Computed values

Crystal, Symmetry, System, Functional, Remark, Ionization potential [eV]
AlPSiS, -, "neutral Si-site vacancy in a sheet, 48-atom simulation cell", r2SCAN+D4, doubtful, 5.97
KGeF3, P21/m, "(010) surface, 11.2 Å film", LDA, -, 6.21